Calculated properties

With r2SCAN, we obtain for a free-standing 0.61 nm thick (100) film of Al3Sc (Pm-3m) (3 atomic layers, both faces Al-terminated, with 6 Cl atoms/nm² adsorbed in an ordered layer on the top face, 300 K, current along [010]) (remark: not checked against measurements) a G$_{ball}$/W (ΔE$_F$ = -0.2 eV) of 4.77 G₀/nm, a G$_{ball}$/W (ΔE$_F$ = -0.1 eV) of 4.78 G₀/nm, a G$_{ball}$/W (ΔE$_F$ = +0.1 eV) of 4.99 G₀/nm and a G$_{ball}$/W (ΔE$_F$ = +0.2 eV) of 4.68 G₀/nm.
Calculations on B2 LuZn with RPBE + Boltzmann transport with electron-phonon scattering (remark: the same calculation in r2SCAN missed its lab check) yield an electron-phonon resistivity ρ$_e$-ph at T = 295 K of 20.0 uOhm cm and an electron mean free path λ at 295 K, from the ρλ product and the phonon-limited resistivity of 5.44 nm.
With r2SCAN+rVV10, we obtain for a Pca2_1 Hf$_{0.5}$Zr$_{0.5}$O$_2$ (111) slab in vacuum (5 cation layers) (polar axis c, Hf and Zr in alternate planes, at +3% biaxial strain, with 1 × (OH⁻ added on the positive face and H⁺ added on the negative face) per 48 Å² cell) (remark: not checked against measurements) an average M–O_2c bond length on the negative polar face of 2.02 Å, a mean QTAIM charge of O coordinated by 2 cations at the negative-polarization surface of -1.28 e, an average M–O_3c bond length on the negative polar face of 2.19 Å, a mean QTAIM charge of O coordinated by 3 cations at the negative-polarization surface of -1.34 e, an average M–O_4c bond length on the negative polar face of 2.21 Å and a mean QTAIM charge of O coordinated by 4 cations at the negative-polarization surface of -1.33 e.
With r2SCAN, we obtain for 6H-CaAlSi (No. 194) (r2SCAN-optimized geometry) a Sharvin conductance per unit area through the (0001) plane of 0.165 ×10¹⁵ S/m², a Sharvin conductance per unit area through the (10-10) plane of 0.379 ×10¹⁵ S/m², a Sharvin conductance per unit area through the (11-20) plane of 0.377 ×10¹⁵ S/m² and a Sharvin conductance per unit area through the (10-11) plane of 0.377 ×10¹⁵ S/m².
With r2SCAN+rVV10//PBE0-D3(BJ), we obtain for the gas-phase reaction Al(C2H5)3 → Al(C2H5) + CH3CH2CH2CH3 (remark: not checked against measurements) a reaction enthalpy Δ$_r$H at T = 298 K of 138.9 kJ mol⁻¹.
With r2SCAN + SOC, we obtain for La4Al5Br2 (Cmmm) (r2SCAN structure, axes c < a < b) a Sharvin conductance per unit area through the (001) plane of 0.191 ×10¹⁵ S/m², a Sharvin conductance per unit area through the (100) plane of 0.121 ×10¹⁵ S/m², a Sharvin conductance per unit area through the (010) plane of 0.127 ×10¹⁵ S/m², a Sharvin conductance per unit area through the (110) plane of 0.134 ×10¹⁵ S/m², a Sharvin conductance per unit area through the (101) plane of 0.188 ×10¹⁵ S/m² and a Sharvin conductance per unit area through the (011) plane of 0.190 ×10¹⁵ S/m².
Calculations on CH$_3$CH(CH$_3$)NCHCHNC(CH$_2$)CH$_3$ adsorption on Ni-terminated δ-Ni$_2$Si(100), axes ordered b < a < c with optB88-vdW//rev-vdW-DF2 (remark: the same calculation in rev-vdW-DF2 missed its lab check on binding energies) yield a harmonic free energy of adsorption at 10 Pa and 200 °C of -1.30 eV, a harmonic free energy of adsorption at 10 Pa and 300 °C of -0.95 eV and a harmonic free energy of adsorption at 10 Pa and 400 °C of -0.60 eV.
With binary-encounter-Bethe (BEB) theory on Hartree-Fock orbitals with an ωB97M-V threshold, we obtain for gaseous SnCl2(NCMe) (name: (acetonitrile)dichlorotin) (remark: not checked against measurements) a Maxwellian-averaged ionization rate coefficient at an electron temperature of 2 eV of 4.1e-16 m³/s, a Maxwellian-averaged ionization rate coefficient at an electron temperature of 3 eV of 3.4e-15 m³/s, a Maxwellian-averaged ionization rate coefficient at an electron temperature of 5 eV of 2.2e-14 m³/s and a Maxwellian-averaged ionization rate coefficient at an electron temperature of 10 eV of 1.1e-13 m³/s.